Calculated properties

Calculations on a (110)-oriented Ge4C surface (C2/m, no. 12) (3.6 Å film) with AM05 (remark: doubtful: it includes the strain energy of another functional's geometry) yield a surface energy of 0.69 J/m2.
With HISS, we obtain for a (100)-oriented cobalt phosphosulfide surface (P2_1/c, no. 14) (10.7 Å film) a calculated smallest direct gap of 2.076 eV.
Calculations on a (10-10) film of Co2Ni2Cu (about 8 Å thick (on the ordered crystal's own axes), with Pd for the outermost Ni) with r2SCAN meta-GGA yield a net moment of 1.00 μB/atom.
Calculations on LaNiO2 (P4/mmm) with HSE03 yield a largest spin moment on one atom of 1.030 μB.
Calculations on the K(Ba) defect in Ba2CdReO6 (Fm-3m, no. 225) (1 in 8) with r2SCAN+D3(BJ)-ATM yield a density of states within about 0.4 eV of the Fermi level of 0.360 states/eV per atom, a spin polarisation near the Fermi level of 77.11 %, a net spin moment of the cell of 2.998 μB and a largest spin moment on one atom of 0.410 μB.
With HSE06 hybrid DFT, we obtain for a neutral Si vacancy (site 1 of 5) in Si5C (P2/m) (24-atom cell, Si-rich) (remark: doubtful: it includes the strain energy of another functional's geometry) a defect formation energy of 1.76 eV.
With HSE06 hybrid DFT, we obtain for the Cr(Sn) defect in 4H-tin disulfide (P6_3mc, no. 186) (1 in 8) (remark: doubtful) a net spin moment of the cell of 2 μB.
Calculations on the Pt(Pd) defect in YPdAu4 (R3m, no. 160) (25% Pt) with DFT (PBEsol) yield a density of states within about 0.4 eV of the Fermi level of 0.418 states/eV per atom.
With DFT (PBEsol), we obtain for a vanadium-on-Hf substitution in HfNb3WC5 (R3m, no. 160) (1 in 4) (remark: doubtful: the cells may differ in a second way, such as a distortion that only some of them made, so their differences needn't come from the stated change) a density of states within about 0.4 eV of the Fermi level of 0.360 states/eV per atom.
Calculations on ordered Hf0.5Ti1.5CSi (Pm, no. 6) with DFT (PBEsol) yield a density of states within about 0.4 eV of the Fermi level of 0.436 states/eV per atom.
With BLYP, we obtain for the neutral V(Cr) defect in MnCr2TeO8 (Cmmm, no. 65) (24-atom cell, from the pure elements) (remark: not the ground state; doubtful: it includes the strain energy of another functional's geometry) a defect formation energy of 5.70 eV.
With r2SCAN meta-GGA, we obtain for the Te(Cl) defect in Cs2NaVCl6 (Fm-3m, no. 225) (8.33% Te) a lattice constant a of 10.49 Å, a mean distance from the doped site to its nearest neighbour of 2.481 Å and a change in volume per atom of 4.197 %.
With r2SCAN meta-GGA, we obtain for the neutral Vac(Mo) defect in VMo (Fd-3m, no. 227) (32-atom cell) a mean outward shift of the defect site's first shell of neighbours of -0.083 Å and a largest shift of a host atom of 0.087 Å.
Calculations on LiCd2GaTe4 (I-42m, no. 121) with PET-MAD-S 1.6 (machine-learned potential) yield a bulk modulus of 33 GPa.
Calculations on a (110)-oriented MgHfZrAg surface (P4mm, no. 99) (4.5 Å film) with HSE06 hybrid DFT yield a density of states within about 0.2 eV of the Fermi level of 0.497 states/eV per atom.
With HSEsol, we obtain for a neutral As vacancy in Sc8SiAs3Te4 (R-3m) (32-atom cell) a density of states within about 0.4 eV of the Fermi level of 0.364 states/eV per atom.
Calculations on the neutral Se(i) defect in Cd4HgZnSe6 (P3m1, no. 156) (48-atom cell) with MN12-SX yield a calculated widest gap near the Fermi level of 0.859 eV and a calculated gap between filled and empty levels of 0.859 eV.
Calculations on HfTi2Ir2PdZnIn2 (Amm2) with r2SCAN meta-GGA yield a density of states within about 0.4 eV of the Fermi level of 0.482 states/eV per atom and an energy of mixing from Ti3Ir2PdZnIn2 and Hf3Ir2PdZnIn2 in the Amm2 structure of 9.467 meV/atom.
With r2SCAN meta-GGA, we obtain for the neutral V(Cu) defect in Sr3Rh7Cu2 (C2/m, no. 12) (36-atom cell) a mean outward shift of the defect site's first shell of neighbours of -0.011 Å and a largest shift of a host atom of 0.107 Å.
Calculations on a (101)-oriented BeCu2I4 surface (I-42m, no. 121) (5.3 Å film) with HSE06 hybrid DFT yield a mean distance to the nearest neighbour of 2.446 Å, a distance between the film's outermost nuclei of 3.832 Å and a shortest distance between two atoms of 2.377 Å.
Calculations on Ca2AsH (P4/nmm, no. 129) with HSE06 hybrid DFT yield a volume of 20.0 Å³/atom.
With MACE-MPA-0 (machine-learned potential), we obtain for the (100) surface of Ni3Cu2Ga (Cmmm) (7.3 Å film) a surface energy of 1.74 J/m2.
With r2SCAN meta-GGA, we obtain for a (11-20)-oriented Ti2CoAl surface (R3m, no. 160) (7.1 Å film) (remark: doubtful) a density of states within about 0.2 eV of the Fermi level of 0.675 states/eV per atom, a spin polarisation near the Fermi level of -3.59 % and a largest spin moment on one atom of 1.647 μB.
Calculations on AgCu9 (P4/mmm, no. 123) with PET-OMAD-S (machine-learned potential) yield an energy of formation of 0.03 eV/atom.